{"formula": "Mn11Pb8(100) surface", "sg": "Pnma", "xc": "r²SCAN", "remark": "on the Mn side of (100), next to Mn", "Ea(H2(g) dissociative adsorption, r2SCAN) [eV]": 0.165, "adsorption energy ΔE_ads of H2 dissociated into neighboring fragments, calculated with r2SCAN [eV]": -0.77}